an O vacancy with added H near the interface of Al2O3 on Ga-terminated GaAs(001), 0.1 Å into the amorphous Al2O3 from interface 1, the upper cation-terminated (001) face of GaAs against Al2O3
functional: DFT-r2SCAN
remark: one site in one model; a metastable level in HSE06; the same calculation in HSE06 missed its lab check
Fermi level position above the GaAs VBM where the stable charge state changes between 0 and -1: 0.54 eV

an As vacancy near the interface of HfO2 on GaAs(110), 0.9 Å into the GaAs from interface 1, the upper (110) face of GaAs against HfO2, at a site bonded to 3 Ga + 1 Hf
functional: TASK
remark: one site in one model; one charge is only metastable; includes a wider rearrangement of the stack; not converged with the cell's size; the same calculation in HSE06 missed its lab check
Fermi level position above the GaAs VBM where the stable charge state changes between +3 and +1: -0.44 eV
Fermi level position above the GaAs VBM where the stable charge state changes between +2 and +1: -0.91 eV